First-principles data

- TlMoF4 (Immm, orthorhombic): r²SCAN D_calc 6.21 g/cc, cohesive energy (E_coh) 4.30 eV atom⁻¹
- CoMnF8 (P-1, triclinic), element: Li: r²SCAN average binding energy Eb of Li in the voids of the host lattice 5.96 eV atom⁻¹, average Li intercalation voltage 5.96 V, volume expansion upon Li insertion 5.9 %, incorporated Li content x (atoms/f.u.) 1, energy above competing phases after full Li insertion 60 meV atom⁻¹
- GdSn5P4 (R-3m, rhombohedral): r²SCAN (remark: the magnetic order is undecided) site magnetic moment (max.) 7.07 μ_B, net magnetization 0.00 T, absolute DOS spin polarization at EF 0.0 %, FM stabilisation energy against the most favourable competing order 0.0 meV per magnetic atom
- P4S5 (P21/m), gap: HSE06, wavelength: 589, thickness: 500: r2SCAN+D4 calculated Kane energy at the minimum direct band gap 0.24 eV